Simulation summary

amorphous Si3N4 with surface densities of 4.3 NH2 and 4.3 NH per nm², reaction [C2H3O2]* + Mo(PhEt)2 → [C2H3O2]Mo(PhEt)* + PhEt (Mo(PhEt)2 = bis(ethylbenzene)molybdenum) at a full inhibitor layer of acetic acid (bound by AcOH + NH2* → C2H3O2* + NH3; 4.3 per nm²), 1.16 nm² of surface per supercell by rev-vdW-DF2//r2SCAN+rVV10 (remark: not checked against measurements; from a constrained structure, not a true saddle; its edge-sharing tetrahedra may be unusually reactive; one patch of a glass that a learned potential made; the slab has a lower form; the top may be a constrained point on the way into the layer) → transition-state energy (relative to the separated reactants) 1.52 eV
organosilicate glass (SiCOH) with one methyl group to three Si (modelled as Si30C10O55H30), reaction Si-O + HF → Si-F + H-O of one molecule with one Si-O bond, at one 1.61 Å bond picked as typical, with the attacked Si bonded to 4 O, and the leaving O to 2 Si at an angle of 132° to the bond by r2SCAN+rVV10 (remark: barely checked against measurements; the glass is a bond-switching model; probably about 0.2 eV too low, to judge by coupled cluster on molecules; the highest of 2 saddles) → transition-state energy (relative to the free gas and the empty glass) 0.93 eV, activation barrier (from the molecule's lowest state beside the bond) 1.38 eV
amorphous Al2O3 with 7.2 OH per 100 Å² of surface, reaction O-H* + WCl5 → O-WCl4* + HCl at a full inhibitor layer of aniline (bound by aniline + OH* → C6H6N* + H2O; 4.5 per nm²), 1.11 nm² of surface per supercell by rev-vdW-DF2//r2SCAN+rVV10 (remark: not checked against measurements; from a constrained structure, not a true saddle; one patch of a glass that a learned potential made; the slab has a lower form) → transition-state energy (relative to the separated reactants) 2.70 eV, activation barrier (from the adsorbed state) 3.12 eV, shift of the transition-state energy by the inhibitor (inhibited less uninhibited surface, each at its best site) 3.91 eV
bare tungsten(110), reaction HfCl4 → HfCl3* + Cl* at a full inhibitor layer of ethanethiol (bound by EtSH → C2H5S* + ½ H2; 6.1 per nm²), less one molecule per cell,, 1.48 nm² of surface per supercell by optB88-vdW//r2SCAN+rVV10 (remark: not checked against measurements; from a constrained structure, not a true saddle; the top may be a constrained point on the way into the layer) → transition-state energy (relative to the separated reactants) -0.23 eV, shift of the transition-state energy by the inhibitor (inhibited less uninhibited surface, each at its best site) 2.22 eV
amorphous TiO2 with 4.1 OH per 100 Å² of surface, reaction O-H* + TiCl4 → O-TiCl3* + HCl at a full inhibitor layer of bis(dimethylamino)dimethylsilane (bound by SiMe2(NMe2)2 + H* → SiC4H12N* + C2H7N; 2.0 per nm²), less one molecule per cell,, 1.46 nm² of surface per supercell by optB88-vdW//r2SCAN+rVV10 (remark: not checked against measurements; one patch of a glass that a learned potential made) → transition-state energy (relative to the separated reactants) -0.58 eV, activation barrier (from the adsorbed state) 0.50 eV, shift of the transition-state energy by the inhibitor (inhibited less uninhibited surface, each at its best site) 0.41 eV, reaction energy (from the separated reactants to the adsorbed products) -1.10 eV, reaction energy (from the separated reactants to the separated products) -0.59 eV
bare TiN(100), reaction [C2H3O2]* + Mo(C6H6)2 → [C2H3O2]Mo(C6H6)* + C6H6 at a full inhibitor layer of acetic acid (bound by AcOH → C2H3O2* + ½ H2; 5.6 per nm²), less one molecule per cell,, 1.78 nm² cell by optB88-vdW//r2SCAN+rVV10 (remark: not checked against measurements; a structure isn't fully relaxed; from a constrained structure, not a true saddle) → transition-state energy (relative to the separated reactants) 2.31 eV
bare copper(111), reaction RuCp2 → C10H9Ru* + H* (by C-H scission; RuCp2 = bis(cyclopentadienyl)ruthenium) at a full inhibitor layer of butylphosphonic acid (bound by BuPO3H2 → PC4H10O3* + ½ H2; 5.4 per nm²), 1.48 nm² of surface per supercell by rev-vdW-DF2//r2SCAN+rVV10 (remark: not checked against measurements; a surface atom is drawn up, over an unknown barrier; an inhibitor lifts off the surface, over an unknown barrier; from a constrained structure, not a true saddle; includes a rearrangement of the surface; the inhibitors move aside, over an unknown barrier) → transition-state energy (relative to the separated reactants) 3.41 eV, activation barrier (from the adsorbed state) 3.80 eV, shift of the transition-state energy by the inhibitor (inhibited less uninhibited surface, each at its best site) 2.94 eV
amorphous SiO2 with 4.1 OH per 100 Å² of surface, reaction [C2H3O2]* + RuCp2 → C5H5* + [C2H3O2]Ru(C5H5) (RuCp2 = bis(cyclopentadienyl)ruthenium) at a full inhibitor layer of acetic acid (bound by AcOH + OH* → C2H3O2* + H2O; 3.4 per nm²), less one molecule per cell,, 1.45 nm² of surface per supercell by HSE06-D3(BJ)//r2SCAN+rVV10 (remark: not checked against measurements; from a constrained structure, not a true saddle; one patch of a glass that a learned potential made; the slab has a lower form) → transition-state energy (relative to the separated reactants) 2.58 eV, activation barrier (from the adsorbed state) 3.27 eV
bare Ru(0001), reaction RuCpEt(CO)2 → Ru(C5H5)Et(CO)* + CO* (RuCpEt(CO)2 = dicarbonyl(cyclopentadienyl)(ethyl)ruthenium) at a full inhibitor layer of (dimethylamino)trimethylsilane (bound by SiMe3(NMe2) → SiC5H14N* + ½ H2; 1.9 per nm²), less one molecule per cell,, 1.57 nm² cell by rev-vdW-DF2//r2SCAN+rVV10 (remark: not checked against measurements) → transition-state energy (relative to the separated reactants) -2.26 eV, activation barrier (from the adsorbed state) 0.55 eV, shift of the transition-state energy by the inhibitor (inhibited less uninhibited surface, each at its best site) 0.39 eV, reaction energy (from the separated reactants to the adsorbed products) -2.77 eV
a-Zn2SiO4, reaction Si-O + H2O → Si-OH + H-O of one molecule with one Si-O bond, at one typical 1.62 Å bond of the attacked SiO4 unit, leaving O shared by 1 Si and 2 Zn, its other bonds at 120° and 141° to this one by rev-vdW-DF2 on r2SCAN+rVV10 geometries (remark: barely checked against measurements; a learned potential made the glass; other bonds change too; probably about 0.2 eV too low, to judge by coupled cluster on molecules; the search is unsure in glasses with a metal; the highest of 2 saddles; the attacked bond doesn't fully break) → transition-state energy (relative to the free gas and the empty glass) 0.95 eV
amorphous HfO2 with 6.7 OH per nm², reaction O-H* + Hf(MeCp)2Me2 → O-Hf(MeCp)2Me* + CH4 (Hf(MeCp)2Me2 = dimethylbis(methylcyclopentadienyl)hafnium), 1.19 nm² cell by optB88-vdW//r2SCAN+rVV10 (remark: r2SCAN+rVV10 missed its lab check on barriers; a higher saddle may lie on the way; an approximate top, which may be no true saddle; one patch of a glass that a learned potential made) → transition-state energy (relative to the separated reactants) -0.59 eV
hydroxylated m-ZrO2(-111) surface (4.5 bridging OH/nm²), reaction O-H* + MoO2Cl2 → O-MoO2Cl* + HCl at a full inhibitor layer of acetylacetone (enol) (bound by Hacac + OH* → C5H7O2* + H2O; 3.0 per nm²), 1.33 nm² of surface per supercell by r2SCAN+rVV10 (remark: not checked against measurements) → transition-state energy (relative to the separated reactants) 0.28 eV, activation barrier (from the adsorbed state) 1.15 eV, shift of the transition-state energy by the inhibitor (inhibited less uninhibited surface, each at its best site) 2.45 eV, reaction energy (from the separated reactants to the adsorbed products) -0.61 eV, reaction energy (from the separated reactants to the separated products) -0.06 eV
amorphous Ta2O5 with 4.7 OH per 100 Å² of surface, reaction HfI4 → HfI3* + I*, 1.27 nm² of surface per supercell by rev-vdW-DF2//r2SCAN+rVV10 (remark: r2SCAN+rVV10 missed its lab check on barriers; a lower path may exist; one patch of a glass that a learned potential made; the saddle covers only part of the step; the slab has a lower form) → transition-state energy (relative to the separated reactants) -1.34 eV
bare molybdenum(110), reaction MoO2Cl2 → MoO2Cl* + Cl* at a full inhibitor layer of hexanethiol (bound by HexSH → C6H13* + S* + ½ H2; 2.6 per nm²), 1.54 nm² of surface per supercell by optB88-vdW//r2SCAN+rVV10 (remark: not checked against measurements; a higher saddle may lie on the way; from a constrained structure, not a true saddle; the inhibitors move aside, over an unknown barrier) → transition-state energy (relative to the separated reactants) -2.02 eV, activation barrier (from the adsorbed state) 0.26 eV
amorphous SiBCN with 8% H (modelled as Si28B24N54C8H10), reaction Si-N + NH3 → Si-NH2 + H-N of one molecule with one Si-N bond, at one 1.67 Å bond picked as typical, with the attacked Si bonded to 3 N and 1 C, and the leaving N to 3 Si at angles of 124° and 140° to the bond by r2SCAN on r2SCAN+rVV10 geometries (remark: barely checked against measurements; the glass is a bond-switching model; other bonds change too; this glass's gap and easiest reactions may be those of defects; probably about 0.2 eV too low, to judge by coupled cluster on molecules; the attacked bond doesn't fully break) → transition-state energy (relative to the free gas and the empty glass) 4.46 eV, activation barrier (from the molecule's lowest state beside the bond) 1.46 eV
porous low-k organosilicate glass (SiCOH) with two methyl groups per three Si atoms (simulated as Si27C18O45H54), reaction Si-O + HBr → Si-Br + H-O of one molecule with one Si-O bond, search over bonds of this kind, lowest result by r2SCAN+rVV10 (remark: barely checked against measurements; the glass is a bond-switching model; probably about 0.2 eV too low, to judge by coupled cluster on molecules) → transition-state energy (relative to the free gas and the empty glass) 0.74 eV